Simulation summary

We ran rev-vdW-DF2//r2SCAN+rVV10 on NO on the rutile TiO2 (110) surface, bare (intact molecule, surface coverage 0.87 nm^-2) (remark: not checked against measurements; depends on the slab's thickness) and found that its adsorption energy (negative if bound) is -0.49 eV.